Calculated properties

Formula; Theory; Remark; Result
Cmcm TiSi2(001) on C2/m HgCdO2(11-1); r²SCAN+rVV10 with HSE06 band edges; this method failed a lab check: a barrier's change between two metals on one substrate; "Schottky barrier Φn 0.41 eV; Schottky barrier Φp 1.44 eV"
yttrium dicarbide/zinc telluride (001) Schottky contact; r²SCAN with HSE06 band edges; this method failed its lab check; "Schottky barrier Φn 0.51 eV; Schottky barrier Φp 1.45 eV"
Rh(111) on Si-ended La2SiO5(010) (X1 oxyorthosilicate structure); r²SCAN+rVV10 with HSE06 band edges; -; Schottky barrier Φn 2.71 eV
MnSi on ZnO(10-10); r²SCAN with HSE06 band edges; this method failed its lab check; "Schottky barrier Φn -0.06 eV; Schottky barrier Φp 2.56 eV"
tantalum trialuminide/diamond (110) Schottky contact; r²SCAN with HSE06 band edges; this method failed its lab check; "Schottky barrier Φn 4.41 eV; Schottky barrier Φp 0.89 eV"
Pd₄Se (100)/gallium arsenide (110) interface; r²SCAN+rVV10 with HSE06 band edges; this method failed a lab check: a barrier's change between two metals on one substrate; "Schottky barrier Φn 0.60 eV; Schottky barrier Φp 0.70 eV"
Nb₆C₅ (021)/iron diphosphide (010) interface; r²SCAN+rVV10 with HSE06 band edges; this method failed a lab check: a barrier's change between two metals on one substrate; "Schottky barrier Φn 0.32 eV; Schottky barrier Φp 1.29 eV"
TaAl3 on c-BN(001); r²SCAN with HSE06 band edges; this method failed its lab check; "Schottky barrier Φn 3.17 eV; Schottky barrier Φp 2.61 eV"
titanium aluminide (101) bonded to polar orthorhombic hafnia-structured hafnium oxide (100); r²SCAN+rVV10 with HSE06 band edges; -; Schottky barrier Φn 1.62 eV
Au₂Bi/aluminum phosphide (001) Schottky contact; r²SCAN with HSE06 band edges; this method failed its lab check; "Schottky barrier Φn 0.95 eV; Schottky barrier Φp 1.31 eV"
ZrW₂ (100)/manganese selenide (100) interface; r²SCAN+rVV10 with HSE06 band edges; this method failed a lab check: a barrier's change between two metals on one substrate; "Schottky barrier Φn 1.13 eV; Schottky barrier Φp 1.06 eV"
dihafnium sulfide (10-12)/magnesium tungstate (11-1) interface; r²SCAN+rVV10 with HSE06 band edges; this method failed a lab check: a barrier's change between two metals on one substrate; "Schottky barrier Φn 0.24 eV; Schottky barrier Φp 4.57 eV"